DFT results

r²SCAN+rVV10 gives InBiTeS2 in P21/m a C11 of 62.4 GPa, a C12 of 17.5 GPa, a C13 of 16.5 GPa, a C22 of 89.5 GPa, a C23 of 19.1 GPa and a C33 of 49.1 GPa.

r²SCAN + spin-orbit coupling predicts that InV6Sb in Pm-3 has a magnetocrystalline anisotropy energy per unit volume of 0.17 MJ/m³ and a magnetic anisotropy energy (MAE) of 0.023 meV per magnetic atom.

r2SCAN gives Ga3AgLa2 in P3m1 an absorptive part ε_2 of the interband dielectric function averaged from 800 to 2500 nm of 36.

r2SCAN gives AlZn2Ca8 in Immm a C55 of 20.2 GPa and a C66 of 21.7 GPa.

r²SCAN+rVV10 gives SnAu2BaS4 in C2221 a number of electrons in occupied 5p states per Sn atom of 2.0, a number of electrons in occupied 3p states per S atom of 4.8 and a barycentre of the filled part of the S 3p band referenced to the valence band edge E_v of -3.28 eV.

r2SCAN predicts that FeLaGe3 in Cmmm has a Drude plasma energy ħΩ_p of 2.19 eV, a root mean square (RMS) electron velocity on the Fermi surface of 3.21 ×10⁵ m/s, a ρ_0λ product of 36.6 ×10⁻¹⁶ Ω m², a lowest free-carrier plasma energy of 1.02 eV, a largest principal plasma frequency of 2.87 eV and a ρλ along the most favorable axis of 22.4 ×10⁻¹⁶ Ω m².

r²SCAN+rVV10 predicts that K2CdSb2 in C2/m has a closest Cd–Sb contact distance of 2.83 Å, a shortest Sb–Sb distance of 2.88 Å and a closest K–Sb contact distance of 3.51 Å.

r2SCAN gives Zn4AgLa2Si3 in P-4m2 a real dielectric function ε_1(633 nm) of 5.2 and an imaginary part of the dielectric function at 633 nm of 24.